DFT results

| Compound | Space group | System | Method | Remark | Total magnetization of the cell [μB] | Largest atomic spin magnetic moment [μB] |
|---|---|---|---|---|---|---|
| Li4K2AsSb | No. 25 | Si_Sb defect, 1 in 4 | r2SCAN | - | 1 | 0.322 |
| Al4GaNAs4 | No. 8 | V_N[0] defect, 50-atom cell | PBEsol | - | 0.969 | 0.042 |
| CuRb4Si2O7 | No. 2 | O_i[0] defect, 28-atom cell | PBEsol | - | 2 | 0.549 |
| Al2Ag2STe3 | No. 5 | As_S defect, 1 in 4 | PBEsol | doubtful: the moment doesn't fit the electron count, so bands are partly filled on this k-mesh | 0.511 | 0.094 |